Compound & Space group & System & Theory & Result \\
\hline
MoWS₃Se & P3m1, no. 156 & ε_biax = -3% in the (0001) plane & HSEsol & calculated band gap 1.32 eV \\
ZnMn2Te4 & Fd-3m & - & DFT (PBEsol) & net spin moment 1.11 μ_B/atom \\